corundum (alumina), Nb at the Al position, μ_tot(q = +1) = 1 μB, μ_tot(q = 0) = 2 μB; DD-r2SCAN (remark: such barriers missed their lab check, and real ones can be far lower); classical capture barrier from the configuration-coordinate curves (electron capture at charge +1) 2.15 eV; Marcus capture barrier (electron capture at charge +1) 2.16 eV